| Crystal | System | Method | Remark | Result |
|---|---|---|---|---|
| fluorinated ($\bar{1}$11) surface of monoclinic HfO$_{2}$ with 18.3 F atoms per nm² | C atom (bonded to 3 H, and to Hf of the surface) of intact adsorbed InMe3, adsorbed at an areal density of 0.76/nm² | HSE06 ΔSCF on r²SCAN+rVV10 geometries | its lab check passed, but had no case like this; the surface is metastable, as it has a lower form; partly dissociated, with a bond stretched by over 18%; at best metastable, as a reacted form is lower; a bond of the surface opens | C 1s binding energy (referenced to the vacuum level of the adsorbate-free surface, calibrated to one measured line) 290.06 eV |
| chlorinated (0001) surface of α-Al$_{2}$O$_{3}$ carrying 5.1 terminal (singly bonded) Cl and 5.1 bridging OH per nm² | C atom (in C2H5Zn; bonded to 2 H, C and Zn) of the adsorbed product of the step O-H* + ZnEt2 → O-ZnEt* + C2H6, adsorbed at an areal density of 0.73/nm² | HSE06 ΔSCF on r²SCAN+rVV10 geometries | its lab check passed, but had no case like this; the product may have lower forms | C 1s binding energy (referenced to the vacuum level of the adsorbate-free surface, calibrated to one measured line) 289.57 eV |
| Mo(110), with half a layer of O in threefold hollows (2×1) | C atom (bonded to 2 H and 2 C; one of 2 alike) of intact adsorbed tricarbonyl(1,3-cyclohexadiene)ruthenium, coverage 0.89 per nm² | PBEsol ΔSCF on r²SCAN+rVV10 geometries | its lab check passed, but had no case like this; a bond of the surface opens; the hole is probably overscreened in this small cell; a charge-transfer final state, so the main line may lie higher | C 1s core-level binding energy relative to E$_{F}$ (calibrated against one experimental peak) 285.19 eV |
| bare Ir(111) | C atom (bonded to 3 H and N) of intact adsorbed HNEtMe, coverage 0.98 per nm² | r²SCAN ΔSCF on r²SCAN+rVV10 geometries | its lab check passed, but had no case like this | C 1s core-level binding energy relative to E$_{F}$ (calibrated against one experimental peak) 285.38 eV |
| α-cristobalite SiO2(101) with 4.9 single silanols per nm² | C atom (in C10H10O3Sc; bonded to H, 2 C and Sc; C-C 1.41 to 1.42 Å, C-Sc 2.45 Å; one of 5 alike) of the adsorbed product of the step O-Sc(C5H5)2* + O3 → O-Sc(C5H5)(C5H5O3)* (earlier: ScCp3 binds at O-H and loses Cp as CpH), coverage 0.61 per nm² | r²SCAN ΔSCF on r²SCAN+rVV10 geometries | its lab check passed, but had no case like this; the product may have lower forms | C 1s binding energy (referenced to the vacuum level of the adsorbate-free surface, calibrated to one measured line) 289.75 eV |
| clean Si$_{0.5}$Ge$_{0.5}$(100)-p(2×2) with buckled dimers | C atom (bonded to H, 2 C and Ru; one of 5 alike) of intact adsorbed Ru(EtCp)2, adsorbed at an areal density of 0.82/nm² | HSE06 ΔSCF on r²SCAN+rVV10 geometries | its lab check passed, but had no case like this; one random arrangement of the alloy; partly dissociated, with a bond stretched by over 18% | C 1s binding energy (referenced to the vacuum level of the adsorbate-free surface, calibrated to one measured line) 289.96 eV |
| distorted, bare (100) slab of cubic TaN | C atom (bonded to 2 H, C and Al, and to Ta of the surface; one of 2 alike) of intact adsorbed AlEt3, adsorbed at an areal density of 0.65/nm² | r²SCAN ΔSCF on r²SCAN+rVV10 geometries | its lab check passed, but had no case like this; the thin slab distorts; the surface is metastable, as it has a lower form; the slab is probably too thin, so it may be 0.4 eV off | C 1s core-level binding energy relative to E$_{F}$ (calibrated against one experimental peak) 284.73 eV |
| bare Ru(0001) | C atom (bonded to H, 2 C and Ru, and to Ru of the surface) of intact adsorbed RuCp2, coverage 0.99 per nm² | r²SCAN ΔSCF on r²SCAN+rVV10 geometries | its lab check passed, but had no case like this; partly dissociated, with a bond stretched by over 18% | C 1s core-level binding energy relative to E$_{F}$ (calibrated against one experimental peak) 284.26 eV |
| hydroxyl-covered monoclinic ZrO$_{2}$($\bar{1}$11) with a bridging OH density of 4.5 × 10¹⁴ cm⁻² | C atom (bonded to 2 H, O and C; one of 3 alike) of intact adsorbed (3-aminopropyl)triethoxysilane, adsorbed at an areal density of 0.75/nm² | r²SCAN ΔSCF on r²SCAN+rVV10 geometries | its lab check passed, but had no case like this; a bond of the surface opens | C 1s binding energy (referenced to the vacuum level of the adsorbate-free surface, calibrated to one measured line) 291.67 eV |
| pristine (10$\bar{1}$0) facet of β-phase Si$_{3}$N$_{4}$ | C atom (in C6H6N; bonded to N and 2 C) of reacted aniline (split into C6H6N (on Si) and H (on N)), adsorbed at an areal density of 0.76/nm² | PBEsol ΔSCF on r²SCAN+rVV10 geometries | its lab check passed, but had no case like this; other products may be lower; less sure, as electrons probably drifted into a level that the hole pulls down | C 1s binding energy (referenced to the vacuum level of the adsorbate-free surface, calibrated to one measured line) 292.28 eV |
| bare (110) surface of rutile TiO$_{2}$ | C atom (in C2H3O2; bonded to 3 H and C) of reacted acetic acid (split into C2H3O2 (on Ti) and H (on O)), adsorbed at an areal density of 0.87/nm² | HSE06 ΔSCF on r²SCAN+rVV10 geometries | other products may be lower | C 1s binding energy (referenced to the vacuum level of the adsorbate-free surface, calibrated to one measured line) 291.32 eV |
| pristine hexagonal La$_{2}$O$_{3}$(0001) | C atom (in C4F3; bonded to C and F, and to O of the surface; C-C 1.34 Å, C-F 1.36 Å, C-surface O 1.26 Å) of reacted hexafluorobutadiene (split into 3 × F (on La) and C4F3 (on La and O)), adsorbed at an areal density of 0.83/nm² | HSE06 ΔSCF on r²SCAN+rVV10 geometries | its lab check passed, but had no case like this; other products may be lower; a little less sure, as it converged slowly | C 1s binding energy (referenced to the vacuum level of the adsorbate-free surface, calibrated to one measured line) 294.09 eV |